Computed values

hydrogenated amorphous silicon carbide (SiC:H) with 42% H (modelled as Si40C44H60), one H2O molecule, at one cell's lowest site, centred 2.12 Å from the nearest atom of the undisturbed glass, closest contact H to H 1.82 Å
functional: PBE0-D3(BJ) on r2SCAN+rVV10 geometries
remark: not checked against measurements; the glass is a bond-switching model
solution energy (from the free gas, negative if bound): -0.21 eV

freestanding (001)-oriented tetragonal HfO2 (P42/nmc) thin film with a thickness of 6 cation layers, orientation given for a 3.6 × 3.6 × 5.2 Å bulk cell, uncapped film at its equilibrium in-plane lattice constants, areas referred to the as-cut film
functional: r2SCAN+rVV10
remark: not checked against measurements; the film left that phase as it relaxed, and what it became depends on the search; the k-mesh can miss a band edge
ionisation energy (mean of both faces): 8.48 eV
electron affinity (mean of both faces): 3.80 eV
calculated band gap (counting any surface states): 4.7 eV

NbBr3* on Si-terminated NbSi2(10-12)
functional: optB88-vdW//rev-vdW-DF2
remark: the same calculation in rev-vdW-DF2 missed its lab check on binding energies; the surface itself rearranges
harmonic free energy of adsorption at 10 Pa (200 °C): -2.96 eV
harmonic free energy of adsorption at 10 Pa (300 °C): -2.66 eV
harmonic free energy of adsorption at 10 Pa (400 °C): -2.36 eV

Co(NO) on Co/Si-terminated CoSi(100)
functional: rev-vdW-DF2
net Bader charge on the adsorbate: -0.60 e
work function change on adsorption (one adsorbate per 1.17 nm²): 0.17 eV
highest harmonic wavenumber of the adsorbate: 1573 cm-1

water attack on the SiN_x model cluster Si(NH2)3-NHSi(OH)3 in the aqueous phase with rupture of the Si–N bond, associative route in pure H₂O, 3 explicit waters in addition to the reactants
functional: B3LYP-D4/C-PCM
remark: this method missed its lab check; probably overstates the barrier, as another protonated group would leave first; ωB97M-V's Si-N barriers are far below those from measured etch rates
Gibbs energy rise at 25 °C (between the two points that set ωB97M-V's barrier): 60.3 kJ/mol

splitting of Si(CH3)3–OSiH3 (a cluster mimicking low-k organosilica) at the Si–O bond by NH2O⁻ under aqueous conditions, associative pathway, 3 additional explicit waters, etchant concentration 1 mol/L
functional: B3LYP-D4/C-PCM
remark: this method missed its lab check
Gibbs energy rise at 25 °C (between the two points that set ωB97M-V's barrier): 72.4 kJ/mol

Σ13 (510)[001] symmetric tilt grain boundary in C11b MoSi2
functional: LAK + Landauer transport
remark: the same calculation in r2SCAN missed its lab check on pure metals' clean boundaries; sensitive to the cell, as the crystal has few channels
specific resistance: 10.9 fΩ m²
mean electron reflection probability: 52.3 %
Landauer conductance per area: 0.04808 ×10¹⁵ S/m²

gas-phase dissociation TiCl2(OEt)⁻ → TiCl2 + OEt⁻
functional: ωB97M-V//ωB97X-D3(BJ)
remark: not checked against measurements
dissociation energy at 0 K: 4.24 eV

gas-phase dissociative ionization e⁻ + Ru(chd)(CO)3 → Ru(chd)(CO)2⁺ + CO + 2 e⁻, chd: 1,3-cyclohexadiene
functional: r2SCAN-D4//ωB97X-D3(BJ)
remark: not checked against measurements
thermochemical threshold energy at 0 K: 8.84 eV

rutile SnO2 (P42/mnm), H incorporated on the O sublattice (HO), defect charge +1, conc. 1E20 cm-3, w/o free-carrier scattering, directional avg.
functional: r2SCAN + T-matrix and Boltzmann transport
remark: this method missed its lab check on dopants that give free carriers; the defect's scattering is probably a little low; rough, as a distortion around the defect is nearly unstable
lattice thermal conductivity at 200 K: 44.2 W/(m K)
lattice thermal conductivity at 400 K: 24.0 W/(m K)
lattice thermal conductivity at 600 K: 16.5 W/(m K)

heavily niobium-doped ZnO (P63mc, 2.78% of the zinc replaced, 1.2×10²¹ dopant atoms/cm³), periodic array of neutral dopants, at the undoped r2SCAN lattice, site symmetry m, no spin-orbit coupling
functional: TASK on r2SCAN geometries
remark: the same calculation in HSE06 missed its lab check; another form is close in energy, and other methods may prefer it; the mass is rough, as the band is strongly mixed
optical effective mass of the electrons: 0.492 m_e
unscreened plasma energy: 1.82 eV

low-density amorphous structure of InGaZnO4 at 4.75 grams per cubic centimetre, O atom (neighbours Ga at 1.83 Å (which has 4 O), In at 2.08 Å (5 O), Zn at 2.29 Å (5 O); 3.76 Å from the defect) at an O vacancy holding one H (charge -1; as H on metal; the missing O was bonded to 3 In; nearest metals In at 2.0 Å, In at 2.6 Å, In at 2.9 Å, Zn at 3.1 Å and In at 3.6 Å)
functional: r2SCAN
remark: such values missed their lab check; a learned potential made the glass; metals trap two of the electrons, and in HSE06 such forms are almost never as stable as charge +1; the sign means little, as η is near 1
quadrupole coupling C_Q of ¹⁷O: -4.41 MHz
field-gradient asymmetry η: 0.95

single Sb atom on free-standing monolayer 1H-WSe2 with a V_WSe3 vacancy complex (one W and three neighbouring Se, cut from the upper face)
functional: HSE06+rVV10 on r2SCAN+rVV10 geometries
remark: not checked against measurements; leaving the opening costs more
barrier to pass through the sheet from where it lands (from above): 1.27 eV
barrier to pass through the sheet from where it lands (from below): 1.12 eV

amorphous In2O3, O atom (bonded to 3 In; 2.57 Å from the defect) at an O vacancy (charge +2; the missing O was bonded to 4 In; nearest metals In at 2.1 Å, In at 2.2 Å, In at 2.3 Å, In at 2.7 Å and In at 3.5 Å)
functional: LAK on r2SCAN geometries
remark: such values missed their lab check; a learned potential made the glass; the structure isn't a minimum in HSE06; includes a lasting rearrangement of the glass
quadrupole coupling C_Q of ¹⁷O: 5.64 MHz

rutile-type TiO2 with 1 Hf substituted for Ti per 8 formula units, (110) thin film commensurately strained to SnO2, film space group Cm
functional: HSE06 on r2SCAN+rVV10 geometries
remark: not checked against measurements; functionals give different space groups; for one orientation of the dopants
calculated band gap: 3.8 eV

AlN, H-O pair (H_i–O_N), global-minimum configuration found for each charge state
functional: HSE06
remark: not checked against measurements
lowest principal value of the elastic dipole (positive if it expands the crystal) (charge 0): 1.7 eV
middle principal value of the elastic dipole (positive if it expands the crystal) (charge 0): 1.7 eV
highest principal value of the elastic dipole (positive if it expands the crystal) (charge 0): 5.5 eV

Os2Al3 (I4/mmm), interstitial Al (Al_i), Al-Al dumbbell on the Al site, approximately along ⟨010⟩
functional: RPBE + dilute-defect thermodynamics
remark: not checked against measurements; uses lower magnetic states in which it wasn't relaxed
effective (Arrhenius) formation energy at 300 °C (stoichiometric crystal): 4.80 eV
effective (Arrhenius) formation energy at 300 °C (0.2 at.% excess Al): 4.29 eV
effective (Arrhenius) formation energy at 300 °C (0.2 at.% excess Os): 5.32 eV

a-SiCN:H (39 at.% H, Si36N22C28H54), one H2 molecule, guest in the most stable position of one cell, its centre 2.32 Å from the nearest atom of the empty glass, nearest guest–host pair H–H at 2.29 Å
functional: rev-vdW-DF2 on r2SCAN+rVV10 geometries
remark: not checked against measurements; the glass is a bond-switching model
solution energy (from the free gas, negative if bound): -0.11 eV

[Ru(C6H6NO6)(H2O)2]⁰(aq), octahedral, doublet, ligand bound by 1 amine N and 3 carboxyl O; ligand, in any protonation state: nitrilotriacetate
functional: ωB97M-V/SMD//B3LYP-D4 with no outer waters
HOMO energy: -9.288 eV
LUMO energy (may be a diffuse state): -0.830 eV
continuum solvation energy: -236.1 kJ/mol
dipole moment: 11.50 D

[In(CH3N5)(OH)(H2O)4]²⁺(aq) ⇌ [In(CH3N5)(OH)2(H2O)3]⁺(aq) + H⁺(aq), ligand, in any protonation state: 5-aminotetrazolate
functional: r2SCAN-D4/SMD//B3LYP-D4 with 12 explicit outer waters
remark: the same calculation in ωB97M-V/SMD missed its lab check; the method's mean absolute error on like measurements is 2.6 log units
pKa at 25 °C: 5.2

gas-phase dissociative ionization e⁻ + Hf(OMe)4(CO) → Hf(OMe)4⁺ + CO + 2 e⁻
functional: B2GP-PLYP-D3(BJ)//ωB97X-D3(BJ)
remark: not checked against measurements
thermochemical threshold energy at 0 K: 9.29 eV

dissociation of surface-bound cyclo[CCHCHCHCHCH] into cyclo[CCCHCHCHCH]* and H* on Mo3Si(110) terminated by Si
functional: rev-vdW-DF2
remark: this method missed its lab check
activation barrier from the adsorbed reactant: 0.78 eV

VO(OiPr)3 adsorbed on α-cristobalite SiO2(101) with 4.9 single silanols per nm², non-dissociative adsorption, θ = 0.61 nm⁻²
functional: r2SCAN+rVV10
deformation energy of the surface: 0.30 eV
deformation energy of the adsorbate: 0.11 eV
interaction energy of the deformed adsorbate and surface: -1.76 eV
nonlocal dispersion term of the adsorption energy: -0.60 eV

amorphous In-Ga-Zn oxide (In:Ga:Zn = 1:1:4), Zn atom (bonded to 4 O; 3.40 Å from the defect) at an O vacancy (charge +2; the missing O was bonded to 1 In and 3 Zn; nearest metals Zn at 2.4 Å, Zn at 2.4 Å, Zn at 2.4 Å, In at 2.6 Å and Zn at 3.1 Å)
functional: r2SCAN
remark: such values missed their lab check; a learned potential made the glass; includes a lasting rearrangement of the glass
quadrupole coupling C_Q of ⁶⁷Zn: 19.9 MHz
field-gradient asymmetry η: 0.25

ZnSe
functional: r2SCAN + Boltzmann transport (3- and 4-phonon and isotope scattering)
remark: only informally compared with measurements
lattice thermal conductivity at 300 K (free paths limited by boundaries to 20 nm): 4.22 W/(m K)
lattice thermal conductivity at 300 K (free paths limited by boundaries to 100 nm): 8.56 W/(m K)
lattice thermal conductivity at 300 K (free paths limited by boundaries to 1000 nm): 14.4 W/(m K)

gas-phase formation of Sn(HCOO)Cl3 and HCl from SnCl4 and HCOOH by protonolysis
functional: CCSD(T)//ωB97X-D3(BJ)
reaction enthalpy at 298 K: 24.6 kJ/mol

amorphous In-Ga-Zn oxide (In:Ga:Zn = 5:1:6), In atom (bonded to 5 O; 3.39 Å from the defect) at interstitial H (charge +1; as a hydroxyl; nearest metals Zn at 2.4 Å, Zn at 2.5 Å, In at 2.5 Å, Zn at 2.5 Å and Ga at 2.6 Å)
functional: r2SCAN
remark: such values missed their lab check, which had only other elements; a learned potential made the glass
quadrupole coupling C_Q of ¹¹⁵In: -298 MHz
field-gradient asymmetry η: 0.57

neutral Cd atom interacting with a neutral I atom in vacuum, lowest-energy electronic solution found, vs. two non-interacting atoms
functional: scalar-relativistic ωB97M-V
remark: not checked against measurements
interaction energy (0.8 Å apart): 724.0 eV
interaction energy (0.9 Å apart): 463.6 eV
interaction energy (1 Å apart): 294.4 eV
interaction energy (1.1 Å apart): 187.5 eV
interaction energy (1.2 Å apart): 120.7 eV
interaction energy (1.3 Å apart): 78.74 eV

gaseous MoI2⁺, quartet, cation of: molybdenum diiodide
functional: ωB97X-D3(BJ)
zero-point energy: 0.039 eV

zinc-blende SiC, W incorporated on the C sublattice (WC), charge state +4, off-site W (interstitial–vacancy-like), free-carrier scattering neglected, defect concentration 1×10²⁰ cm⁻³
functional: PBEsol (partly with r2SCAN force constants) + T-matrix and Boltzmann transport
remark: the same calculation in r2SCAN missed its lab check on dopants that give free carriers; may not be converged in the phonon mesh
lattice thermal conductivity at 300 K (with only the defect's mass change): 156 W/(m K)

La3MgBi5 (P63/mcm), r2SCAN-relaxed structure
functional: PBEsol
remark: without dispersion, so weakly bound layers or chains may lie too far apart
mean Fermi velocity: 4.11 ×10⁵ m/s

amorphous In-Ga-Zn-O (In:Ga:Zn = 2:1:1), O atom (bonded to 1 In, 1 Ga and 1 Zn; 2.93 Å from the defect) at interstitial H (charge -1; as H on metal; nearest metals Ga at 1.8 Å, In at 2.0 Å, Zn at 2.5 Å, In at 3.1 Å and Ga at 3.2 Å)
functional: r2SCAN
remark: such values missed their lab check; a learned potential made the glass; usually not the lowest form at this charge; the sign means little, as η is near 1
quadrupole coupling C_Q of ¹⁷O: 4.32 MHz
field-gradient asymmetry η: 0.90